tetragonal TiTaNb2N4 (space group P4mm), neutral antisite Nb on the Ti sublattice (Nb_Ti), vs. pure elements, 32 atoms/cell by HSE06 (remark: doubtful: it includes the strain energy of another functional's geometry) → defect formation energy 1.16 eV
tetragonal Pb3SnSe4 (space group P4/mmm), (110) facet, film 15.1 angstroms in thickness by PBEsol (remark: doubtful) → E_surf 0.19 J m-2
tetragonal ZrPdIn5 (space group P4/mmm), Pt at the Pd position (Pt_Pd), substitution level 1/4 by HSE06 → substitution energy -0.06 eV
orthorhombic Ag2CdSnS2Se2 (space group Fmm2), Zn at the Ag position (Zn_Ag), x_Zn = 12.5% by vdW-DF2 → computed largest E_g near the Fermi energy 0.325 eV, computed gap between the highest occupied and lowest unoccupied levels 0.000 eV
Pd7Cu (space group Fm-3m), Fe substituting for Cu, 1 in 4 by MS-B86bl → spin polarization P close to the Fermi level -21.90 %, largest atomic spin magnetic moment 3.533 μB
orthorhombic Pt3Ni (space group Pmmm), (110) facet, film 6.6 angstroms in thickness by r2SCAN+rVV10 → E_vac − E_F 5.47 eV
tetragonal CaIr2SiGe (space group I4mm), neutral antisite Si on the Ge sublattice (Si_Ge), vs. pure elements, 25 atoms/cell by PBEsol → defect formation energy -0.66 eV
monoclinic Ni6AlTe2 (space group Cm) by N12 → DOS near E_F (about ±0.4 eV) 0.710 states/eV per atom